Calculations on one Ne atom in amorphous SiO2 (at one cell's lowest site, centred 2.87 Å from the nearest atom of the undisturbed glass, closest contact Ne to O 2.88 Å, at rest) with r2SCAN+rVV10 (remark: a learned potential made the glass) yield a Bader charge on Ne of -0.02 e, a maximum displacement magnitude among the glass matrix atoms of 0.02 angstrom and a strain energy stored in the glass of 0.00 eV. With r2SCAN+rVV10, we obtain for one Ne atom in a-SiBCN (8 at.% H, Si28B24N54C8H10 supercell) (guest stationary in the most stable position of one cell, its centre 2.4 Å from the nearest atom of the empty glass, nearest guest–host pair Ne–H at 2.42 Å) (remark: the glass is a bond-switching model) a Bader charge on Ne of -0.02 e, a maximum displacement magnitude among the glass matrix atoms of 0.03 angstrom and a strain energy stored in the glass of 0.00 eV.